Computed values

SrAl2Ge2 in P-3m1, #164 by PET-MAD-S 1.6 (machine-learned potential) → average volume per atom 23.2 Å^3/atom